Calculated properties

1. tetragonal MoCrO$_{6}$ (P4/mmm, no. 123): PBE lowest optical phonon at the zone centre (negative if imaginary) -508.2 cm⁻¹
2. trigonal HfPI (P3m1, no. 156): GW (G0W0@LDA) theoretical band gap 2.15 eV